Calculated properties

When AgGaSiTe$_4$ (I-4) is calculated with r²SCAN+rVV10, the volume is 30.2 Å³ per atom. We ran r²SCAN on CaMgHf2N4 (R-3m) and found that its computed minimum vertical gap between the valence and conduction bands is 2.11 eV. We ran GGA-PBEsol on inverse perovskite Sc$_3$AlN and found that its computed electronic band gap is 0.00 eV. When Na2PbCl6 (P-31m) is calculated with r²SCAN+rVV10, the volume is 25.5 Å³ per atom. When Na$_4$P$_2$O$_7$ (P2$_1$2$_1$2$_1$) is calculated with r²SCAN, the computed minimum vertical gap between the valence and conduction bands is 5.27 eV. We ran r²SCAN on MoZn$_3$ (Pm-3m) and found that its ΔE$_f$ is -0.08 eV/atom. When I1 Ir1 La2 (R-3m) is calculated with r²SCAN+rVV10, the ΔE$_f$ is -1.23 eV/atom. We ran r²SCAN, averaged at 300 K on CuGa$_2$Ge$_2$P$_5$ (C2) and found that its average hole effective mass is 0.31 mₑ. We ran isotropic Eliashberg theory in PBEsol on ZrPtAl (P-62m) and found that its isotropic Migdal–Eliashberg critical temperature is 2.4 K. When Ga$_2$Al$_4$O$_9$ (C2/c) is calculated with HSE, the computed electronic band gap is 6.41 eV. When Sr$_3$Hg$_{11}$Te$_2$ (R-3m) is calculated with r²SCAN+rVV10, the current spin polarisation (positive for majority spin) is 0.0 %, the r.m.s. velocity on the Fermi surface is 8.70 10⁵ m/s, the smallest principal plasma frequency is 0.53 eV, the ρ × λ is 27.3 10⁻¹⁶ Ω m², the ρλ along the best axis is 18.4 10⁻¹⁶ Ω m² and the resistivity–mean free path product along the least favorable axis is 881.7 10⁻¹⁶ Ω m². When Sc$_3$PbO (Pm-3m) is calculated with the learned potential PET-MAD, at its own relaxed structure and not DFT's, the MLIP-relaxed volume is 17.78 Å³ per atom, the ML-potential energy of formation for structures optimised with the same potential is -1.530 eV/atom and the ΔE$_{MLIP}$ vs. competing phases (all phases MLIP-relaxed) is 90 meV/atom. When HfNiIr$_6$ (P4/mmm) is calculated with r²SCAN (remark: the magnetic order is undecided), the highest magnetic moment on any atom is 0.77 μB, the magnetization is 0.00 T, the modulus of the electron spin polarization P(E$_F$) is 0.0 % and the FM stabilisation energy against the most favourable competing order is 0.0 meV per magnetic atom. We ran GGA-PBEsol on CsCl-type ThSe and found that its phonon-limited resistivity along the most conductive direction at 300 K is 5.04 micro-ohm cm, its ratio of the resistivity along the least conductive direction to that along the most conductive is 1.00, its resistivity due to phonon scattering at 77 K, calculated with Ziman's formula is 0.88 micro-ohm cm, its phonon-limited (1/ρ)(dρ/dT) at T = 300 K is 0.35 % per K, its Drude scattering time τ at 300 K is 40.4 fs and its DFT-PBEsol intraband plasma frequency is 4.90 eV. We ran LDA on ThHgBiN (P4/nmm) and found that its crystal density is 12.19 g/cc and its electronic density of states at the Fermi level N(E$_F$) is 0.27 per eV per atom. When Hf$_3$Ta$_4$Pd (P4/mmm) is calculated with r²SCAN, the computed electronic band gap is 0.00 eV. When RbAlF$_4$ (P4/mbm) is calculated with r²SCAN, the crystal density is 3.81 g/cc, the ΔE vs. competing phases is -19 meV/atom and the cohesive energy is 4.96 eV/atom. When BaLa$_2$Ti$_3$O$_{10}$ (Cmcm) is calculated with r²SCAN (remark: without LO-TO splitting), the ω$_{max}$(Γ) is 879 1/cm. When Ba2GaSbO6 (Fm-3m) is calculated with DD-r²SCANH with spin-orbit coupling, the computed electronic band gap is 3.06 eV. When LuHfO$_3$F (P-1) is calculated with r²SCAN, the magnetic moment per atom is 0.00 Bohr magnetons per atom. We ran r²SCAN on ordered ZnSn$_{0.5}$Ge$_{0.5}$N$_2$ (Pc) and found that its ΔE$_f$ is -0.21 eV/atom. When NiBi$_2$ (C2/m) is calculated with r²SCAN, the current spin polarisation (positive for majority spin) is 0.0 %, the smallest principal plasma frequency is 3.27 eV, the plasma frequency maximized over polarization directions is 4.74 eV, the ρ × λ is 18.2 10⁻¹⁶ Ω m², the ρλ along the best axis is 12.9 10⁻¹⁶ Ω m² and the resistivity–mean free path product along the least favorable axis is 27.7 10⁻¹⁶ Ω m². When Sr$_4$PtO$_6$ (R-3c) is calculated with r²SCAN, the ΔE$_f$ is -2.49 eV/atom. When CsCl-type CsF is calculated with r²SCAN+rVV10, the wavenumber of the softest optical phonon is 106 1/cm and the width of the negative-permittivity region between 30 and 330 cm⁻¹ is 132 1/cm.